Calculated properties

SevenNet-0 (machine-learned potential) gives NaZn2BO3F2 [R-3c] (at 5 GPa) an enthalpy difference with respect to the R32 structure of -0.010 meV atom⁻¹.